Calculated properties

Formula, Symmetry, Functional, Average band spin splitting at the Fermi energy calculated with r2SCAN [meV]
tetragonal BaGa₃Sn, No. 107, r2SCAN with spin-orbit coupling, 19
monoclinic TaMoS₄, No. 6, r2SCAN with spin-orbit coupling, 125
Au3HgBi2, P-6m2, r2SCAN with spin-orbit coupling, 101
hexagonal SrRh₆As₄, No. 187, r2SCAN with spin-orbit coupling, 18